rMS-RPBEl gives HfO8SiTi2 in Cmm2 a hole mass (harmonic mean over directions) of 2.153 m_e.
r²SCAN+D4 predicts that FNSr2 in Fd-3m (remark: doubtful) has a hole mass (harmonic mean over directions) of 5.611 m_e.
r²SCAN gives Ag2Ba2InS2Se4Y in C2/m a hole mass (harmonic mean over directions) of 0.528 m_e.
r²SCAN gives β-Mg2O7P2 in C2/m a hole mass (harmonic mean over directions) of 2.206 m_e, a shear modulus (Hill average) of 73.21 GPa, a Young's modulus (Hill average) of 185.6 GPa, a Poisson's ratio (Hill average) of 0.268, a longitudinal speed of sound in a polycrystal of 8.524 km/s and a transverse speed of sound in a polycrystal of 4.800 km/s.